Computed values

According to DFT-r2SCAN, Cr(Se2O5)(SeO4) [Cc] has a magnetic moment of 0.15 μB/atom.